Calculated properties

KBe2ScF8 (C2/m) by r2SCAN => b-axis hole mass mh,b 9.5 m_e